Within PET-OMAD-S (machine-learned potential), monoclinic Hf3TaTi2N6 (space group C2/m, #12) (biaxially strained by -1.5% in the (001) plane) is found to have an energy relative to the unstrained structure of 8.453 meV per atom and a half-trace of the in-plane stress tensor (compression negative) of -8.600 GPa. Within SevenNet-l3i5 (machine-learned potential), orthorhombic Fe2CoNi3B6 (space group Amm2, #38) (biaxially strained by -0.75% in the (010) plane) is found to have an energy relative to the unstrained structure of 0.978 meV per atom and a half-trace of the in-plane stress tensor (compression negative) of -2.625 GPa.